Calculated properties

Compound	Space group	Case	Method	Remark	Result
reaction VCl3(NCO)(g) + e⁻ → VCl2(NCO)⁺(g) + Cl(g) + 2e⁻	-	-	CCSD(T)//ωB97X-D3(BJ)	not checked against measurements; some of this molecule's thresholds have a large triples correction	thermodynamic threshold energy at 0 K 12.01 eV
H-covered Si(001)-2×1, strained by −3.0% in its plane	-	neutral Al atom on Si's site, 2.22 nm² cell	HSE06-D3(BJ)//r2SCAN+rVV10	its electronic state is in doubt; its k-points omit Γ, so the gap may be too wide	computed gap of the thin slab with its surface states (with Al in the fourth atomic layer (under a dimer row)) 0.21 eV; highest occupied level of the slab (with Al in the fourth atomic layer (under a dimer row), relative to vacuum) -5.06 eV; lowest unoccupied level of the slab (with Al in the fourth atomic layer (under a dimer row), relative to vacuum) -4.85 eV; computed gap of the thin slab with its surface states, with Al in the sixth atomic layer 0.17 eV; highest occupied level of the slab (with Al in the sixth atomic layer, relative to vacuum) -4.98 eV; lowest unoccupied level of the slab (with Al in the sixth atomic layer, relative to vacuum) -4.81 eV
silicon (001) (clean, 2x1 reconstruction)	-	band of the scissor of AsH2 bonded to Si (one mode per cell) at the reacting site after the step AsH3(g) → AsH2* + H* (at the two atoms of one dimer (bare Si and bare Ge)), 2.4 nm² cell	rev-vdW-DF2	not checked against measurements; the product may have lower forms	absolute IR intensity A per cell (E-field perpendicular to the surface) 0.3 km/mol
AlAs	F-43m	in uniaxial strain normal to (111), lateral lattice held	r2SCAN	-	ρv² of the slowest elastic wave at 15% elongation 19.2 GPa
reaction SiHCl3* → SiHCl2* + Cl* on Ru/Si-terminated CsCl-type RuSi(110) with 6.2 CO per nm² preadsorbed	-	0.97 nm² cell	harmonic transition-state theory on RPBE//rev-vdW-DF2	DFT didn't follow the whole path	common logarithm of the reaction probability per surface collision from the gas phase at 300 °C, layer blocking not included -27.7
a-InGaZnO (In:Ga:Zn = 4:2:3)	-	O atom (bonded to 2 In and 2 Zn; 3.57 Å from the defect) at an O vacancy with one H 3.4 Å away (charge -1; as H on metal; the missing O was bonded to 1 In, 1 Ga and 2 Zn; the metals nearest to the vacant site are In at 1.4 Å, In at 2.1 Å, In at 2.1 Å, Zn at 3.0 Å and Ga at 3.4 Å)	HSE06 on r2SCAN geometries	such values missed their lab check; a learned potential made the glass; metals trap two of the electrons, and in HSE06 such forms are almost never as stable as charge +1	¹⁷O quadrupolar coupling constant C_Q -3.41 MHz
gas-phase addition MoO2Br2 + SiH3N(CH3)2 → MoO(N(CH3)2)(SiH3O)Br2	-	-	transition-state theory with Eckart tunneling on r2SCAN-D4//ωB97X-D3(BJ)	not checked against measurements; may be far slower at low pressure	decadic logarithm of the reaction rate constant in cm³ per molecule per second at 100 °C in the high-pressure limit -18.5; decadic logarithm of the reaction rate constant in cm³ per molecule per second at 200 °C in the high-pressure limit -18.1; decadic logarithm of the reaction rate constant in cm³ per molecule per second at 300 °C in the high-pressure limit -17.8; decadic logarithm of the reaction rate constant in cm³ per molecule per second at 400 °C in the high-pressure limit -17.6
slab of Ge(111) whose top-layer atoms are each capped with one H	-	etch step (*Ge)GeH2F + HF(g) + H2O(g) → *GeH + GeH2F2(g) + H2O(g) (HF breaking the last Ge-Ge back bond, with H2O as the proton's relay), 1.25 nm² cell	rev-vdW-DF2//r2SCAN+rVV10	r2SCAN+rVV10 missed its lab check on barriers; a higher saddle may lie on the way; the saddle covers only part of the step	activation energy from the adsorbed state 1.41 eV; ΔE_TS vs. isolated reactants 0.49 eV; ΔE‡_rev (adsorbed products → TS) 0.94 eV
P42/nmc Hf0.5Zr0.5O2 containing 3.12 cation% Sr, compensating O vacancies on 1.56% and further uncompensated O vacancies on 1.56% of the O sites	-	stress-free, one quasi-random Zr16Hf15SrO62 cell	r2SCAN+rVV10	this method missed its lab check; the tetragonal cell is distorted, and is tetragonal only on average	energy relative to the polar orthorhombic Pca2_1 phase 21.6 meV per formula unit
one Ir solute atom at a substitutional site 1.9 Å under the FM Co(0001) surface	-	-	RPBE on rescaled rev-vdW-DF2 geometries	the same calculation in rev-vdW-DF2 missed its lab check on pure metals	substitution energy of Ir for Co relative to solid Ir and ferromagnetic bulk Co 0.19 eV; segregation energy relative to the equivalent site 4.0 Å below the surface (negative if this site is favored) 0.12 eV
interstitial O in amorphous In-Zn-O with an In/Zn atomic ratio of 2/1	-	mean over sites	HSE06 (relaxed in HSE06)	a learned potential made the glass; not checked against measurements; it may sooner change its charge at most sites; a lower hop is often missed	lowest single-hop barrier (charge -2, the spare oxide ion moves on) 0.95 eV; lowest single-hop barrier (charge 0, the O-O bond passes to another pair of O) 1.44 eV
Pca2_1 ZrO2 (101) slab in vacuum (8 cation layers)	-	polar axis c, with 1 × (Cl⁻ added on the positive face and H⁺ added on the negative face) per 37 Å² cell	one-shot HSE06 on r2SCAN+rVV10 orbitals and geometries	not checked against measurements; the bare film is only metastable	HCl uptake energy of the bare film, normalised to the number of charge pairs placed on its faces (negative if favourable) -3.394 eV
Si_Ga-doped α-Ga2O3 (R-3c) at 3.12% Ga-site occupancy (1.3×10^21 cm^-3)	-	periodic array of neutral dopants, at the undoped r2SCAN lattice, no spin-orbit coupling	LAK on r2SCAN geometries	not checked against measurements	computed intrinsic band gap of the host material 3.834 eV
indium gallium oxide (amorphous, 2 In per 1 Ga)	-	Ga atom (neighbours O at 1.81, 1.87, 1.88 and 1.94 Å; nearest metal Ga at 2.89 Å; 2.6 Å from the defect) at an O vacancy (charge +2; the missing O was bonded to 2 In and 1 Ga; nearest metals Ga at 2.6 Å, In at 2.6 Å, In at 2.8 Å, In at 3.2 Å and In at 3.4 Å)	LAK on r2SCAN geometries	such values missed their lab check; a learned potential made the glass; includes a lasting rearrangement of the glass	gallium-71 quadrupolar coupling C_Q 33.1 MHz; EFG tensor asymmetry 0.27
arsenic vacancy near the interface between Al2O3 and Ga-terminated GaAs(001)	-	1.7 Å into the GaAs from interface 1, the upper cation-terminated (001) face of GaAs against Al2O3, at a site bonded to 4 Ga	HSE06	one site in one model; the defect moves or rebonds away from this site; includes a wider rearrangement of the stack; not converged with the cell's size; this method missed its lab check	defect effective U parameter centered on charge state -1 0.59 eV; defect effective U parameter centered on charge state -2 -0.90 eV
tetragonal (P42/nmc) HfO2 with Mg on 3.12% of the cation sites, compensating vacancies on 1.56% of the O sites and uncompensated vacancies on 1.56% of the O sites	-	stress-free, one quasi-random Hf31MgO62 cell	r2SCAN+rVV10	the tetragonal cell is distorted, and is tetragonal only on average	effective coordination number (ECN) of Mg 5.0; average bond distance of Mg to its bonded neighbors 2.072 Å; effective coordination number (ECN) of Hf 6.5; average bond distance of Hf to its bonded neighbors 2.132 Å; effective coordination number (ECN) of O 3.3; average bond distance of O to its bonded neighbors 2.131 Å